{"compound": "gaseous Fe(iPr-amd)", "system": "name: (N,N'-diisopropylacetamidinato)iron", "method": "ωB97X-D3(BJ)", "remark": "a ground state's spin is unsure", "zero-point energy correction [eV]": 6.675}
{"compound": "gaseous SiHEt", "system": "name: ethylhydridosilicon", "method": "ωB97X-D3(BJ)", "zero-point energy correction [eV]": 1.972}
{"compound": "gaseous GeCl3(acac)", "system": "name: (acetylacetonato)trichlorogermane", "method": "ωB97X-D3(BJ)", "zero-point energy correction [eV]": 3.230}
{"compound": "gaseous ZrH3Cl⁻", "system": "doublet, anion of: chlorotrihydridozirconium", "method": "ωB97X-D3(BJ)", "zero-point energy correction [eV]": 0.414, "harmonic wavenumber of the lowest-frequency vibration [cm^-1]": 239, "highest vibrational frequency in the harmonic approximation [cm^-1]": 1528}
{"compound": "gaseous Ge(OMe)2", "system": "name: dimethoxogermanium", "method": "ωB97X-D3(BJ)", "zero-point energy correction [eV]": 2.289}
{"compound": "gaseous Ni(acac)2", "system": "name: bis(acetylacetonato)nickel", "method": "ωB97X-D3(BJ)", "remark": "a ground state's spin is unsure", "zero-point energy correction [eV]": 6.227}
{"compound": "gaseous Co(CO)(NO)(CNMe)⁺", "system": "doublet, cation of: carbonyl(methyl isocyanide)(nitrosyl)cobalt", "method": "ωB97X-D3(BJ)", "zero-point energy correction [eV]": 1.707}
{"compound": "gaseous CuCl(NCMe)⁺", "system": "doublet, cation of: (acetonitrile)chlorocopper", "method": "ωB97X-D3(BJ)", "zero-point energy correction [eV]": 1.313, "highest vibrational frequency in the harmonic approximation [cm^-1]": 3175}
{"compound": "gaseous BMe(NMe2)2", "system": "name: bis(dimethylamino)(methyl)borane", "method": "ωB97X-D3(BJ)", "zero-point energy correction [eV]": 5.689}
{"compound": "gaseous Si(OH)2(OEt)2", "system": "name: diethoxydihydroxysilane", "method": "ωB97X-D3(BJ)", "zero-point energy correction [eV]": 4.711}
{"compound": "gaseous Hf(O)H2", "system": "name: dihydridooxohafnium", "method": "ωB97X-D3(BJ)", "zero-point energy correction [eV]": 0.354}
{"compound": "gaseous GaH2I⁻", "system": "doublet, anion of: dihydridoiodogallium", "method": "ωB97X-D3(BJ)", "zero-point energy correction [eV]": 0.338}
{"compound": "gaseous CuCp(OH2)", "system": "name: aqua(cyclopentadienyl)copper", "method": "ωB97X-D3(BJ)", "zero-point energy correction [eV]": 2.921}
{"compound": "gaseous Zr(iPr)Cl3", "system": "name: trichloro(isopropyl)zirconium", "method": "ωB97X-D3(BJ)", "zero-point energy correction [eV]": 2.612}
{"compound": "gaseous Ru(PhEt)(C4H6)", "system": "name: (butadiene)(ethylbenzene)ruthenium", "method": "ωB97X-D3(BJ)", "zero-point energy correction [eV]": 6.799}
{"compound": "gaseous SiH(OEt)⁻", "system": "doublet, anion of: ethoxohydridosilicon", "method": "ωB97X-D3(BJ)", "zero-point energy correction [eV]": 2.078}
{"compound": "gaseous GeMe(vinyl)⁺", "system": "doublet, cation of: methyl(vinyl)germanium", "method": "ωB97X-D3(BJ)", "zero-point energy correction [eV]": 2.126}
{"compound": "gaseous Mo(NMe2)⁺", "system": "quintet, cation of: (dimethylamido)molybdenum", "method": "ωB97X-D3(BJ)", "zero-point energy correction [eV]": 2.230}
{"compound": "gaseous HfF2(OH)", "system": "name: difluoro(hydroxo)hafnium", "method": "ωB97X-D3(BJ)", "zero-point energy correction [eV]": 0.429, "harmonic wavenumber of the lowest-frequency vibration [cm^-1]": 49, "highest vibrational frequency in the harmonic approximation [cm^-1]": 4025}
{"compound": "gaseous Rh(iPr-amd)(CO)⁺", "system": "doublet, cation of: carbonyl(N,N'-diisopropylacetamidinato)rhodium", "method": "ωB97X-D3(BJ)", "zero-point energy correction [eV]": 6.926}
{"compound": "gaseous TaS2⁺", "system": "singlet, cation of: tantalum disulfide", "method": "ωB97X-D3(BJ)", "zero-point energy correction [eV]": 0.087}
{"compound": "gaseous GaF3(SMe2)⁻", "system": "doublet, in loosely held pieces, anion of: (dimethyl sulfide)trifluorogallium", "method": "ωB97X-D3(BJ)", "zero-point energy correction [eV]": 2.086}
{"compound": "gaseous PtCl4⁻", "system": "doublet, anion of: platinum tetrachloride", "method": "ωB97X-D3(BJ)", "zero-point energy correction [eV]": 0.132, "harmonic wavenumber of the lowest-frequency vibration [cm^-1]": 37, "highest vibrational frequency in the harmonic approximation [cm^-1]": 382}
{"compound": "gaseous Ta(OMe)5⁺", "system": "doublet, cation of: pentamethoxotantalum", "method": "ωB97X-D3(BJ)", "zero-point energy correction [eV]": 5.659}